Computed values

K₄O₅U (No. 2) was studied in r2SCAN+SOC (remark: The holes are so heavy that they may hop rather than move in bands, which the calculation assumes), where its intrinsic S(900 K) along the σ_max axis equals 1162 μV/K, its intrinsic Seebeck coefficient along the second most conductive axis at 900 K equals 1100 μV/K and its intrinsic thermopower along the third most conductive direction at 900 K equals 1078 μV/K.
Within r2SCAN+rVV10, Cl₆Eu₂Rb (No. 162) is found to have an average Bader charge of Rb of 0.88 e, an average Bader charge of Eu of 1.86 e and an average Bader charge of Cl of -0.77 e.
Titanium-site vanadium in Al₄O₈Ti (No. 12) (under the most favorable growth conditions for the defect) was studied in r2SCAN with HSE06 band edges, where its formation energy E_f of the defect with charge 0 for a Fermi level at the top of the valence band equals -0.03 eV.
Within r2SCAN+rVV10, the F-43m AlAs(100)/P-4m2 Ga₂AsP(001) [zincblende (100)] interface, fit 4 is found to have an interfacial work of separation of 2.78 J/m².
Within r2SCAN with HSE06 band edges, antisite tellurium on the palladium sublattice (Te_{Pd}) in BaO₆PdTe (No. 149) (equilibrated with the crystal's decomposition phases) (remark: further charges may be stable) is found to have a ΔH_f (E_F = E_VBM + E_g/2) of -0.11 eV.
Within r2SCAN with HSE06 band edges, a vacancy on the zirconium sublattice (V_{Zr}) in O₈Sr₂Zr₃ (No. 12) (4h position, fractional coordinates 0, 0.26, 0.5, optimal growth conditions for forming this defect) is found to have a formation energy E_f of the defect with charge +4 for a Fermi level at the top of the valence band of 1.52 eV.
The hydrogen interstitial (Hᵢ) in pyrite-type platinum dinitride was studied in HSE06, where its trap level E_t − E_v (1+/0) equals 1.18 eV, its donor ionization energy (1+/0) equals 1.27 eV, its acceptor ionization energy (0/1-) equals 1.98 eV and its trap depth E_c − E_t (0/1-) equals 0.47 eV.
I on Te's site in Bi3SbTe6 (R-3m) (site 3a at 0 0 0, in the growth that favours it most) was studied in r2SCAN+rVV10 with HSE06 band edges (remark: further charges may be stable), where its formation energy E_f of the defect with charge +1 for a Fermi level at the top of the valence band equals 0.41 eV.
Ga₅Mn₂Ti₄ (No. 10) was studied in r²SCAN, where its stiffness coefficient c46 equals -0.8 GPa.
Within HSE06+SOC, holes in SrBi2O6 (P63/mcm) is found to have a thermopower at 300 K for a doping level of 1e+18 cm⁻³ of 640 μV/K, a thermopower at 300 K for a doping level of 1e+19 cm⁻³ of 442 μV/K, a thermopower at 300 K for a doping level of 1e+20 cm⁻³ of 248 μV/K and a thermopower at 300 K for a doping level of 1e+21 cm⁻³ of 88 μV/K.
Within r2SCAN+rVV10, the I4₁md NbAs(001)/I4₁/a ZrGeO₄(001) interface is found to have a shortest distance across the interface of 2.45 Å and an interfacial dipole of 0.01 eV.
Within HSE06, selenium-site arsenic (As_{Se}) in chalcopyrite BCuSe₂ (No. 122) is found to have an acceptor ionization energy (0/1-) of 0.61 eV and a trap depth E_c − E_t (0/1-) of 1.79 eV.